Computed values

When the band of the O-H stretch of hydrogen-bonded OH2 bonded to La (one mode per cell) at the reacting site after the step La-O-H* + Hf(NMe2)4 → La-O-Hf(NMe2)3* + HNMe2 (earlier: LaCp3 binds at O-H and loses Cp as CpH, then H2O replaces the grafted group's Cp with OH, releasing CpH (twice)) on (101) surface of α-cristobalite SiO2 with 4.9 Q³ silanols/nm² (1.6 nm² cell) is calculated with GGA-PBEsol (remark: such values missed their lab check in r2SCAN+rVV10; another conformer than in r2SCAN+rVV10; other bonds also changed, which the equation doesn't show; the product may have lower forms), the harm. freq. is 2867 cm-1.

When the band of the Hf-N stretch of N bonded to two C and Hf (3 modes per cell) at the reacting site after the step O-H* + Hf(NEtMe)4 → O-Hf(NEtMe)3* + HNEtMe on Si(100)-(2×1), with one OH and one H on each dimer, and every OH on the same side of the row (1.2 nm² cell) is calculated with GGA-PBEsol (remark: the product may have lower forms), the ω_harm (intensity-weighted mean) is 539 cm-1.

We ran rev-vdW-DF2 on the band of the bend of SiH bonded to three Ru (mixed with the antisymmetric stretch of H bonded to Ru and Si; the 2nd highest in wavenumber of 3 such; one mode per cell) at the reacting site before the step Cl* + SiH3* → SiH3Cl (earlier: SiH3Cl dissociates at its bond to Cl) on adsorbate-free Ru(0001) (1.0 nm² cell) (remark: such values missed their lab check in r2SCAN+rVV10) and found that its harm. freq. is 534 cm-1.